{"formula": "bare C54-TiSi2(001)", "case": "O atom (bonded to 2 Si and Ti of the surface) of reacted O3 (split into 3 × O (on Si and Ti)), coverage 0.64 per nm²", "xc": "r2SCAN ΔSCF on r2SCAN+rVV10 geometries", "remark": "not checked against measurements; the thin slab distorts; the surface is metastable, as it has a lower form; other products may be lower", "ΔBE(O 1s) relative to O-bonded O in O3 gas, after adding the adsorbate-free surface work function Φ [eV]": -6.33, "O 1s BE shift due to initial-state effects (reference: O attached to one O in an isolated O3 molecule, after addition of the work function of the surface without adsorbate) [eV]": -2.68, "core-hole relaxation part of the work-function-corrected ΔEB(O 1s) w.r.t. O bound to a neighbouring O in gas-phase O3 (adsorbate-free surface's φ added) [eV]": -3.65}